DFT results

r2SCAN meta-GGA predicts that polar Pca2₁ Hf0.5Zr0.5O2 containing Sc on 12.5% of cation sites together with compensating O-site vacancies on 3.12% of O sites ((111) film at -2% biaxial strain, one quasi-random Hf14Zr14Sc4O62 cell, uniform polarization reversal through the tetragonal structure) (remark: the same calculation in r2SCAN+rVV10 missed its lab check; the polar phase is strongly distorted; real films switch at far lower fields) has a theoretical intrinsic coercivity from the steepest slope of the polarization-reversal path, forward of 4.2 MV/cm and an intrinsic E_c from the steepest slope of the path (backward) of 3.5 MV/cm.
r2SCAN with half a core hole gives an O atom (of a hydroxyl; neighbours In at 2.09 Å (which has 6 O), In at 2.19 Å (5 O); H at 0.976 Å; 0.98 Å from the defect) at interstitial H (charge +1; as a hydroxyl; nearest metals Zn at 2.5 Å, In at 2.6 Å, In at 2.6 Å, In at 3.3 Å and Zn at 3.4 Å) in amorphous In-Ga-Zn-O (In:Ga:Zn = 4:1:1) (remark: such values missed their lab check; a learned potential made the glass) an O K-edge NEXAFS onset shift referenced to the same atom without the defect of 2.10 eV and a centre-of-gravity shift of the O K-edge absorption spectrum with respect to the same atom in the defect-free cell of 1.43 eV.
RPBE on rescaled r2SCAN geometries gives a free-standing 0.62 nm thick (010) film of TiSi2 (Fddd) (with a the shortest axis and c the longest, 9 atomic layers, both faces Si-terminated and cut 0.72 Å above the next Ti layer, with 4.9 F atoms/nm² adsorbed in an ordered layer on the top face, 300 K, current along [10-1]) (remark: not checked against measurements) a width-normalized ballistic conductance of 1.92 G₀/nm, a ballistic conductance per unit cross-sectional area of 0.238 ×10¹⁵ S/m², a conductance per unit cross section relative to bulk in the ballistic limit of 0.414, a σ/σ_bulk in the constant relaxation time approximation with τ = τ_bulk of 0.169 and a ballistic conductance ratio G/G_clean (same crystallographic direction) of 0.526.
r2SCAN molecular dynamics gives the recoil ejection of F from the surface of Si(111), with one H on each top Si atom, then modified (added HF: 1.7 per nm²) (kick along the outward normal to the F atom, which has 1 F-Si bond to the surface and lies 0.10 Å below the highest atom, 1.15 nm² cell at 0 K, one trajectory after a recoil of 4.324 eV, the departing fragment being the kicked atoms with any ligands that hung on them, less any that have broken away) (remark: may be off, as the trajectory didn't conserve energy well) a peak force opposing the fragment's departure of 4.00 eV/Å and a vertical rise of the escaping fragment at the force maximum of 1.24 Å.
r2SCAN meta-GGA predicts that C on Si's site next to Mg on Si's site in 4H-SiC (P63mc) (on the hexagonal site of Si and the quasi-cubic site of Si, net spin 2 μB at charge 0 and 1 μB at charge -1, in a metastable form at charge -1) (remark: the spin is unsure; such values missed their lab check) has a spectral width of the emission at T = 0 K (e⁻ capture, initial q = 0) of 0.36 eV.
PBEsol ΔSCF on r2SCAN+rVV10 geometries gives a C atom (in a molecule with no bond to the surface; bonded to H and 2 C; one of 5 alike) of intact adsorbed aniline on a-Si3N4 surface at coverages of 4.3 nm⁻² for NH2 and 4.3 nm⁻² for NH (coverage 0.86 per nm²) (remark: not checked against measurements; one small patch, and a learned potential made the glass; the surface is metastable, as it has a lower form) a core-level C 1s binding-energy shift relative to C bonded to H and 2 C in gaseous aniline, a mean over 5 such atoms of -1.35 eV.
PBE0-D3(BJ)/SMD//B3LYP-D4 with 12 explicit outer waters predicts that the electrode reaction [NiF(H2O)5]²⁺ + e⁻ → [NiF(H2O)5]⁺ (aq) (remark: the method's mean absolute error on like measurements is 0.19 V; a species may have a lower form) has a standard reduction potential on the SHE scale of 2.73 V.
optB88-vdW//rev-vdW-DF2 predicts that the reaction MoBr4* + SiH3* → MoBr3* + SiH3Br* on the Si-terminated Mo5Si3(110) surface (remark: the same calculation in rev-vdW-DF2 missed its lab check; close to its periodic image, so may depend on the cell's size) has an activation barrier with respect to the separately adsorbed reactants of 1.26 eV.